Computed values

Task: estimate the DFT (r2SCAN) result for Ir2CoGe4 [C2/m, no. 12].
Answer: calculated bandgap energy 0.00 eV

Task: estimate the DFT (r2SCAN) result for Ca3Pd3Au [Cmcm].
Answer: density of states at the Fermi level 0.36 per eV per atom

Task: estimate the r2SCAN+rVV10 shifted to the HSE06 gap result for boron monoselenide [R3m, no. 160].
Answer: ordinary index no at 589 nm (E ⊥ c) 2.79 and index of refraction along c at a wavelength of 589 nm 2.34

Q: What does DFT (r2SCAN) give for Ru2CrMg [P4/mmm, no. 123]?
A: The absorption cross section per particle volume (C_abs/V) for a small sphere immersed in water, 400 to 700 nm is 8.1 μm²/μm³ and the absorption cross section per particle volume (C_abs/V) for a small sphere immersed in water, 700 to 1350 nm is 3.0 μm²/μm³.

Q: What does DFT (r2SCAN) give for EuBa2O4 [I4/mmm, no. 139]?
A: The barium electric field gradient (Vzz) is -9.24 ×10²¹ V/m², the EFG asymmetry parameter η at the Ba site is 0.00, the Ba quadrupolar coupling magnitude is 52.7 MHz and the max. NQR freq. (Ba) is 26.4 MHz.

Task: estimate the DFT (r2SCAN) result for ordered Hf0.5Ti0.5P [P-6m2, no. 187].
Answer: hafnium 5d occupation number per atom 3.2, titanium 3d occupation number per atom 3.0, occupied Ti 3d band center relative to the Fermi level -2.72 eV, phosphorus 3p occupation number per atom 3.8 and occupied P 3p band center relative to the Fermi level -4.03 eV

Task: estimate the DFT (r2SCAN) result for ordered W0.5Mo0.5Ru3 [P-6m2, no. 187].
Answer: CIELAB lightness L* 83, a* 1, CIE 1976 b* coordinate -1 and chroma in the CIE L*a*b* colour space 1

Task: estimate the DFT (r2SCAN) result for Ta4AlSe8 [F-43m, no. 216].
Answer: ⟨V_Bader⟩(Al) 6.8 Å3, ⟨V_Bader⟩(Ta) 14.4 Å3 and ⟨V_Bader⟩(Se) 27.5 Å3